Simulation summary

compound & space group & system & method & result \\
\hline
NiSiSe & Pca21 & (010) surface, 11.4 Å film & HSE06 & calculated lowest direct bandgap 0.893 eV \\
La$_{5}$Ag$_{2}$Zn & #140 & neutral La-on-Ag antisite defect (La$_{Ag}$), 32-atom cell, from the pure elements & MACE-MPA-0 (machine-learned potential) & energy of formation 0.81 eV \\